Computed values

Compound & Space group & Functional & Result \\
\hline
hexagonal CeMgAg & P-62m, hexagonal & r²SCAN & avg. Bader charge (Ce) 1.23 e; avg. Bader charge (Mg) 1.11 e; avg. Bader charge (Ag) -2.34 e \\
triclinic Rb2AuInI6 & P1, triclinic & r²SCAN+rVV10 & avg. Bader charge (Rb) 0.84 e; avg. Bader charge (Au) -0.09 e; avg. Bader charge (In) 1.13 e; avg. Bader charge (I) -0.46 e \\
orthorhombic Y3Ir2Si & Pnma, orthorhombic & r²SCAN & avg. Bader charge (Y) 1.64 e; avg. Bader charge (Ir) -2.59 e; avg. Bader charge (Si) 0.26 e \\
MgNi5P & P4/mmm & r²SCAN & avg. Bader charge (Mg) 1.59 e; avg. Bader charge (Ni) -0.25 e; avg. Bader charge (P) -0.32 e \\
hexagonal Ac3MgAlS7 & P63, hexagonal & r²SCAN & avg. Bader charge (Mg) 1.69 e; avg. Bader charge (Al) 2.35 e; avg. Bader charge (Ac) 2.12 e; avg. Bader charge (S) -1.49 e \\
Cs2Li3I5 & C2/m & r²SCAN+rVV10 & avg. Bader charge (Cs) 0.82 e; avg. Bader charge (Li) 0.90 e; avg. Bader charge (I) -0.87 e \\
LaTiGe3 & P63/mmc & r²SCAN & avg. Bader charge (La) 1.53 e; avg. Bader charge (Ti) 1.21 e; avg. Bader charge (Ge) -0.91 e \\
tetragonal SrCu2BSe4 & I-42m, tetragonal & r²SCAN & avg. Bader charge (Sr) 1.51 e; avg. Bader charge (Cu) 0.46 e; avg. Bader charge (B) 0.88 e; avg. Bader charge (Se) -0.83 e \\